Computed values

| Crystal | System | Functional | Result |
|---|---|---|---|
| transition state in the aqueous cleavage of the Ge-Ge bond of GeH(GeH3)2-GeH3 (a cluster model of germanium) by HF | 3 further explicit waters, etchant at 1 mol/L, direct path with no adduct; at this point: Ge-F forms, Ge-Ge breaks and 4 H transfers | ωB97M-V/SMD//B3LYP-D4 | Wiberg bond order (WBO) of the germanium–germanium bond to the leaving group 0.07; IAO atomic charge at the Ge centre 0.56 e; intrinsic atomic orbital (IAO) charge of the departing germanium -0.26 e; WBI of the forming Ge–F bond 0.52 |
| first intermediate in the aqueous cleavage of the Ge-Ge bond of Ge(GeH3)F2-GeH3 (a cluster model of germanium) by OH⁻ | 3 further explicit waters, etchant at 1 mol/L, associative path; at this point: adduct | ωB97M-V/SMD//B3LYP-D4 | Wiberg bond order (WBO) of the germanium–germanium bond to the leaving group 0.93; IAO atomic charge at the Ge centre 0.99 e; intrinsic atomic orbital (IAO) charge of the departing germanium 0.24 e; Wiberg index of the Ge–O bond just formed 0.69 |